Simulation summary

* cadmium zinc sulfide CdZnS₂ (Pmc2₁, no. 26): DFT-r2SCAN n (E ∥ a) 2.310, refractive index nb (E ∥ b) 2.331, nc 2.346
* gallium aluminum arsenide GaAl₃As₄ (P4̄3m, no. 215): DFT-r2SCAN Fröhlich binding energy for holes 12 meV, electron Fröhlich polaron binding energy 6 meV